DFT results

- tetragonal ZnBeSi₂As₄ (P4̄2c): a fit to the RPA's screening (on r²SCAN's bands) inverse range of the screening 1.23 Å⁻¹
- BaCaH4 (P-1): a fit to the RPA's screening (on r²SCAN's bands) inverse range of the screening 1.22 Å⁻¹
- tetragonal zinc silicon diphosphide (P4̄m2): a fit to the RPA's screening (on r²SCAN's bands) inverse range of the screening 1.27 Å⁻¹
- Sr3PbSe3S (Pm-3m): a fit to the RPA's screening (on r²SCAN's bands) inverse range of the screening 1.18 Å⁻¹
- trigonal Hf₂ThS₆ (P3̄1m): a fit to the RPA's screening (on r²SCAN's bands) inverse range of the screening 1.28 Å⁻¹
- hexagonal ordered Ge₀.₂Si₀.₈C (P6₃mc): a fit to the RPA's screening (on r²SCAN's bands) inverse range of the screening 1.42 Å⁻¹
- tetragonal ordered Hg₀.₅Cd₀.₅F₂ (P4/mmm): a fit to the RPA's screening (on r²SCAN's bands) inverse range of the screening 1.45 Å⁻¹
- InGaAl2Te6 (P1): a fit to the RPA's screening (on r²SCAN's bands) inverse range of the screening 1.13 Å⁻¹
- triclinic Ga₅In₃Zn₈O₂₀ (P1): a fit to the RPA's screening (on r²SCAN's bands) inverse range of the screening 1.41 Å⁻¹
- hexagonal AgBa₂Li₂AsTe₂ (P6₃/mmc): a fit to the RPA's screening (on r²SCAN's bands) inverse range of the screening 1.15 Å⁻¹
- triclinic tungstic oxide (P1̄): a fit to the RPA's screening (on r²SCAN's bands) inverse range of the screening 1.33 Å⁻¹
- C2F4 (P21/c): a fit to the RPA's screening (on r²SCAN's bands) inverse range of the screening 1.41 Å⁻¹
- rocksalt strontia: a fit to the RPA's screening (on r²SCAN's bands) inverse range of the screening 1.39 Å⁻¹
- MgGa2Te4 (I-4): a fit to the RPA's screening (on r²SCAN's bands) inverse range of the screening 1.13 Å⁻¹
- orthorhombic GaBe₂GeSiN₅ (C222): a fit to the RPA's screening (on r²SCAN's bands) inverse range of the screening 1.46 Å⁻¹
- tetragonal Bi₅La₃O₈I₄Cl₄ (P4mm): a fit to the RPA's screening (on r²SCAN's bands) inverse range of the screening 1.27 Å⁻¹